Computed values

Crystal & System & Method & Remark & Arrhenius-form activation energy for release of the gaseous product from the surface at 250 °C [eV] & lg(k$_{des}$/s⁻¹) for gaseous product desorption, T = 250 °C \\
\hline
a-HfO$_2$ (6.7 OH/nm²) & reaction O-H* + SiMe2(nOct)(NMe2) → O-SiMe2(nOct)* + HNMe2 (SiMe2(nOct)(NMe2) = (dimethylamino)dimethyl(octyl)silane), 2.39 nm² periodic slab, gas held at 10 Pa & transition-state theory on ωB97M-V//r2SCAN+rVV10 & not checked against measurements; one patch of a glass that a learned potential made & 0.62 & 10.3 \\